PBEsol in Quantum ESPRESSO on r2SCAN+rVV10 geometries gives a vacuum-separated Hf₀.₅Zr₀.₅O₂ (1̄11) slab containing 4 cation layers and constructed from the monoclinic structure (space group P21/c) (clean surfaces, Hf and Zr occupying alternate lattice planes) (remark: not checked against measurements) a specific surface energy (mean of both faces) of 1.14 J/m2.

PBEsol on r2SCAN+rVV10 geometries gives a vacuum-separated ZrO₂ (010) slab containing 3 cation layers and constructed from the monoclinic structure (space group P21/c) (zero adsorbate coverage) (remark: not checked against measurements; it may have no barrier to the lower form; only metastable) a specific surface energy (mean of both faces) of 1.92 J/m2, a relative energy ΔE referenced to monoclinic P21/c bulk of 1071.0 meV per cation and a magnitude of the vacuum-level offset between the two faces of 0.00 eV.

PBEsol on r2SCAN+rVV10 geometries predicts that a T-phase (P42/nmc) HfO₂ (112) film with 8 layers of metal ions and vacuum on both sides (reference cell for hkl: 3.6 × 3.6 × 5.2 Å, adsorbate loading per face: 1 NH₃ per 36 Å²) (remark: not checked against measurements; it may have no barrier to the lower form; only metastable) has a specific surface energy (mean of both faces, relative to the crystal and free NH3 at 0 K) of 0.95 J/m2, an E_rel w.r.t. monoclinic P21/c bulk and NH₃(g) at 0 K of 404.2 meV per cation and a ΔE_ads per NH₃ vs. the bare slab (exothermic if negative) of -1.712 eV.